compound  system  functional  remark  core-level Zr 3d5/2 binding-energy shift (relative to the substrate's own line) [eV]
hydroxylated monoclinic ZrO2(-111), with 4.5 bridging OH per nm²  surface Zr atom (bonded to 7 O, and to N of the adsorbate; 1.2 Å below the adsorbate-free surface's top heavy atom) beside the adsorbed product of the step O-H* + SiH2(NEt2)2 → O-SiH2(NEt2)* + HNEt2, coverage 0.75 per nm²  HSE06 ΔSCF on r²SCAN+rVV10 geometries  its lab check passed, but had no case like this; the product may have lower forms; less sure for a transition metal in a compound  0.44